With RPBE//rev-vdW-DF2, we obtain for (CH3)3CNH2 adsorbed on a (0001) ruthenium surface already carrying 1.9 ethylcyclopentadienyl ligands per square nanometer (A = 1.59 nm²) (remark: the same calculation in rev-vdW-DF2 missed its lab check on clean surfaces; the clean surface's cell may differ in width) an E_ads − E_ads(clean surface), positive if weaker of 0.44 eV.